First-principles data

When tetragonal FeGa$_{5}$ [I4/mcm, tetragonal] is calculated with r²SCAN, the calculated E$_{g}$ is 0.00 eV. We ran HSE06 on rhombohedral FZr [R$\bar{3}$m, rhombohedral] and found that its calculated E$_{g}$ is 0.00 eV. When orthorhombic Br$_{4}$Cs$_{2}$Mn [Pnma, orthorhombic] is calculated with HSE06, the calculated E$_{g}$ is 4.77 eV. When GaVF6 [R-3] is calculated with HSE06, the calculated E$_{g}$ is 3.74 eV. We ran HSE06 on rhombohedral Cl$_{8}$LiPu$_{3}$ [R$\bar{3}$m, rhombohedral] and found that its calculated E$_{g}$ is 0.00 eV. When Heusler Au$_{2}$GdIn is calculated with r²SCAN, the calculated E$_{g}$ is 0.00 eV. When monoclinic H$_{2}$O$_{6}$OsRb$_{3}$ [P2$_{1}$/m, monoclinic] is calculated with HSE06, the calculated E$_{g}$ is 2.13 eV. When triclinic Nb$_{2}$S$_{11}$Tl$_{4}$ [P$\bar{1}$, triclinic] is calculated with HSE06, the calculated E$_{g}$ is 1.83 eV. When cubic At$_{6}$Cs$_{2}$NaY [Fm$\bar{3}$m, cubic] is calculated with r2SCAN+rVV10, the calculated E$_{g}$ is 3.12 eV. When rhombohedral AuCl$_{2}$K [R$\bar{3}$m, rhombohedral] is calculated with r2SCAN+rVV10, the calculated E$_{g}$ is 3.88 eV. When CsFe2Br8 [C2/m] is calculated with HSE06, the calculated E$_{g}$ is 0.00 eV. We ran HSE06 on monoclinic Br$_{8}$CrIn$_{2}$ [C2/m, monoclinic] and found that its calculated E$_{g}$ is 2.55 eV. We ran HSE06 on rhombohedral Bi$_{2}$S$_{4}$Sr$_{3}$Te$_{2}$ [R$\bar{3}$m, rhombohedral] and found that its calculated E$_{g}$ is 1.56 eV. We ran HSE06 on Rb2PrHoO4 [P2/m] (remark: 4f levels left out) and found that its calculated E$_{g}$ is 4.70 eV. We ran HSE06 on elpasolite InKRb2F6 and found that its calculated E$_{g}$ is 7.52 eV. When ReH6Cl12 [P-1] is calculated with HSE06, the calculated E$_{g}$ is 1.06 eV.